Simulation summary

| compound | symmetry | case | method | remark | result |
|---|---|---|---|---|---|
| VSnS4 | P-3m1 | +2% uniaxial strain along [1-100], other dimensions held | LDA | - | average DOS within approximately ±0.2 eV of the Fermi level 0.361 states/eV per atom; spin polarization ratio near the Fermi energy 81.81 %; max. atomic spin moment m_s 1.301 Bohr magnetons; strain energy 3.656 meV atom⁻¹; tension-positive uniaxial stress 2.748 GPa |
| W2N | P-31m | +2% biaxial strain in the (0001) plane | optB88-vdW | - | average DOS within approximately ±0.2 eV of the Fermi level 0.469 states/eV per atom; strain energy 8.417 meV atom⁻¹; average in-plane stress (σ_xx + σ_yy)/2 (tensile > 0) 5.862 GPa |
| RbTiSSe | Pmm2 | - | PBEsol | - | average DOS within approximately ±0.2 eV of the Fermi level 0.644 states/eV per atom; Fermi-surface average of v_F 1.319 10⁵ m/s; spin polarization ratio near the Fermi energy 84.32 %; max. atomic spin moment m_s 0.843 Bohr magnetons |
| cubic TiTaRu₂ | Fm3̄m | - | LDA | doubtful | average DOS within approximately ±0.2 eV of the Fermi level 0.842 states/eV per atom |